Computed values

Calculations on In2GaP3 (space group Cmc21) with DFT (PBEsol) yield an incompressibility of 71 GPa.
With PET-OMAD-S (machine-learned potential), we obtain for ordered ScSb0.2P0.8 (space group Immm) an incompressibility of 93 GPa.
With DFT (PBEsol), we obtain for Rb2CaCdAs2 (space group P-4m2) an incompressibility of 26 GPa.
With DFT (PBEsol), we obtain for CsNaMg2SbAs (space group Imm2) an incompressibility of 19 GPa.
With DFT (r2SCAN), we obtain for Ge4TeSeS4 (space group P1) an incompressibility of 9 GPa.
With MACE-MPA-0 (machine-learned potential), we obtain for BaSrIn4O8 (space group Pm) an incompressibility of 93 GPa.
Calculations on MgBe3S2Te2 (space group R3m) with DFT (PBEsol) yield an incompressibility of 61 GPa.
With SOGGA11, we obtain for ordered MgSe0.5Te0.5 (space group R-3m) an incompressibility of 60 GPa.
With DFT (PBEsol), we obtain for ZnSc2Hf (space group P4/mmm) an incompressibility of 80 GPa.
With PET-MAD-S 1.6+D3(BJ) (machine-learned potential), we obtain for CdGaAlSTeSe2 (space group P1) an incompressibility of 38 GPa.
Calculations on Cd4Zn2STe5 (space group P3m1) with DFT (PBEsol) yield an incompressibility of 45 GPa.
With DFT (PBEsol), we obtain for ordered Ba0.5Sr0.5Cu (space group P4/mmm) an incompressibility of 31 GPa.
With MACE-MPA-0 (machine-learned potential), we obtain for TiNi5Al4 (space group P4/mmm) an incompressibility of 163 GPa.
With PET-OMat-S (machine-learned potential), we obtain for Ti2PdNi3Al2 (space group P-4m2) an incompressibility of 160 GPa.
Calculations on Rb2CaCdF6 (space group Fm-3m) with SevenNet-l3i5+D3(BJ) (machine-learned potential) yield an incompressibility of 53 GPa.
With PET-MAD-S 1.6 (machine-learned potential), we obtain for Zr5W (space group C2/m) an incompressibility of 84 GPa.
Calculations on Sr2AgZn (space group Amm2) with DFT (PBEsol) yield an incompressibility of 29 GPa.
Calculations on NbRu3Si4 (space group R3) with SevenNet-l3i5 (machine-learned potential) yield an incompressibility of 155 GPa.
With DFT (PBEsol), we obtain for HfIrSn (space group F-43m) an incompressibility of 161 GPa.
Calculations on Na2Li2Zn2Se3S (space group Cm) with hybrid DFT (HSE06) yield an incompressibility of 36 GPa.
Calculations on CaGeTe2 (space group R-3m) with DFT (PBEsol) yield an incompressibility of 47 GPa.
Calculations on Rb3YCl6 (space group R-3) with PET-MAD-S 1.6 (machine-learned potential) yield an incompressibility of 14 GPa.
Calculations on ordered Ta0.75Nb0.25Pt (space group Fmm2) with PET-OMAD-S (machine-learned potential) yield an incompressibility of 246 GPa.
With DFT (PBEsol), we obtain for HfCoGe (space group P4/nmm) an incompressibility of 174 GPa.
Calculations on TaNbV2C2 (space group P3m1) with DFT (PBEsol) yield an incompressibility of 240 GPa.
With PET-OMat-S (machine-learned potential), we obtain for Ba4SbI2Cl3 (space group Cm) an incompressibility of 13 GPa.
Calculations on InB3P3Sb (space group R3m) with PET-OMAD-S (machine-learned potential) yield an incompressibility of 104 GPa.
Calculations on La2ZnAl3 (space group R-3m) with HISS yield an incompressibility of 68 GPa.
Calculations on TaMoSi (space group P-62m) with PET-OMAD-S (machine-learned potential) yield an incompressibility of 221 GPa.
With SevenNet-l3i5 (machine-learned potential), we obtain for TaNbAsP (space group Pmm2) an incompressibility of 186 GPa.
With DFT (PBEsol), we obtain for Nb6Mo (space group C2/m) an incompressibility of 193 GPa.
Calculations on InAl5P4Bi2 (space group P3m1) with DFT (PBEsol) yield an incompressibility of 60 GPa.